## the gas-phase reaction Ir(thd)(cod) → Ir(cod) + thd, cod: 1,5-cyclooctadiene, thd: 2,2,6,6-tetramethyl-3,5-heptanedionato
PBE0-D3(BJ) results
Ir-O bond length to the leaving ligand in the reactant: 2.031 Å
total Mayer-Wiberg bond order to the leaving ligand: 0.74
atoms-in-molecules (AIM) charge on the leaving ligand in the reactant: -0.61 e
unrelaxed electronic dissociation energy: 578 kJ mol⁻¹